Simulation summary

the gas-phase reaction AlMe2(OiPr) → AlMe2 + OiPr; a collision-limit estimate on PBE0-D3(BJ) (remark: not checked against measurements); log₁₀ of the upper-bound high-pressure-limit rate coefficient in s⁻¹ at 200 °C: -32.3; log₁₀ of the upper-bound high-pressure-limit rate coefficient in s⁻¹ at 300 °C: -23.3; log₁₀ of the upper-bound high-pressure-limit rate coefficient in s⁻¹ at 400 °C: -17.0